{"compound": "tetragonal TlGaSe2", "space_group": "I4/mcm", "experiment": "TlGaSe2 (C2/c): static permittivity = 16 (single crystal, along c, approximate, weakly dependent on temperature and frequency)", "method": "r2SCAN+rVV10", "static permittivity": 30}
{"compound": "Na3Li5Si2O8", "space_group": "C2/c", "method": "r²SCAN", "static permittivity": 9}
{"compound": "Mg3GaN3", "space_group": "R3m", "method": "r²SCAN", "static permittivity": 11}
{"compound": "orthorhombic LiAgBr2", "space_group": "Pmn2_1", "method": "r²SCAN", "static permittivity": 6}
{"compound": "hexagonal InGaSe3", "space_group": "P6_1", "method": "r²SCAN", "static permittivity": 12}
{"compound": "Sr2AlVO6", "space_group": "Fm-3m", "method": "r²SCAN", "static permittivity": 40}
{"compound": "Th2Si(P2O7)3", "space_group": "P-1", "method": "GGA-PBEsol", "static permittivity": 7}
{"compound": "rhombohedral LiSr3SbO6", "space_group": "R-3c", "method": "r²SCAN", "static permittivity": 14}
{"compound": "tetragonal V2O5", "space_group": "P-4m2", "experiment": "V2O5 (Pmmn): static permittivity = 13.84", "method": "r²SCAN", "static permittivity": 36}
{"compound": "rhombohedral MgZrO3", "space_group": "R3c", "method": "r²SCAN", "static permittivity": 18}
{"compound": "monoclinic VO2(ClO2)", "space_group": "P2_1", "method": "r2SCAN+rVV10", "static permittivity": 9}
{"compound": "orthorhombic Cs2NaAlSb2", "space_group": "Ibam", "method": "r²SCAN", "static permittivity": 11}
{"compound": "cubic Ba2Si", "space_group": "Fm-3m", "method": "HSE", "static permittivity": 17}
{"compound": "Te3O8", "space_group": "C2", "method": "r2SCAN+rVV10", "static permittivity": 13}
{"compound": "Zn2Te3O8", "space_group": "C2/c", "experiment": "static permittivity = 16.2 (ceramic, at 4.9 GHz)", "method": "HSE", "static permittivity": 16}
{"compound": "monoclinic LiSc(CN2)2", "space_group": "P2/m", "method": "GGA-PBEsol", "static permittivity": 17}
{"compound": "Sr3As11P3", "space_group": "P21", "method": "r2SCAN+rVV10", "static permittivity": 17}
{"compound": "rhombohedral Sr4SnO6", "space_group": "R-3c", "method": "r²SCAN", "static permittivity": 15}
{"compound": "tetragonal KTlTe2", "space_group": "I4/mcm", "method": "r2SCAN+rVV10", "static permittivity": 16}
{"compound": "triclinic ICl3", "space_group": "P-1", "method": "r2SCAN+D4", "static permittivity": 6}
{"compound": "orthorhombic Cs3PO4", "space_group": "Imm2", "method": "r²SCAN", "static permittivity": 9}
{"compound": "Ba2CaPbF8", "space_group": "P4/mmm", "method": "r²SCAN", "static permittivity": 14}
{"compound": "ScAlO3", "space_group": "P63/mmc", "method": "r²SCAN", "static permittivity": 15}
{"compound": "hexagonal Na7Zn3Cl13", "space_group": "P6_3", "method": "r²SCAN", "static permittivity": 6}